Calculated properties

compound & symmetry & system & functional & result \\
\hline
AlTi2N & P6_3/mmc & Bi_Ti & r²SCAN & net Bader charge of bismuth -1.15 e; Bi magnetic moment 0 μB; Ω_rel 12.4 Å^3; shortest Bi-Al interatomic distance 2.67 Å; shortest Bi-N interatomic distance 2.92 Å; shortest Bi-Ti interatomic distance 3.12 Å \\
MoSi2 & I4/mmm & Bi on Si's site & r²SCAN & net Bader charge of bismuth 0.03 e; Bi magnetic moment 0 μB; Ω_rel 13.6 Å^3; shortest Bi-Mo interatomic distance 2.67 Å; shortest Bi-Si interatomic distance 2.74 Å \\